Q: What does HISS give for ScMo2In4 in I4/mmm?
A: The elastic stiffness constant C$_{33}$ is 261.7 GPa, the elastic stiffness constant C$_{44}$ is 51.67 GPa, the largest normal-mode wavenumber at the simulation cell's Brillouin-zone center is 227.5 1/cm and the Poisson's ratio (Hill) is 0.286.

Task: estimate the rVV10 result for trigonal Lu$_2$CAt$_2$ in P$\bar{3}$m1.
Answer: elastic stiffness constant C$_{33}$ 55.85 GPa, elastic stiffness constant C$_{44}$ 8.84 GPa and Poisson's ratio (Hill) 0.280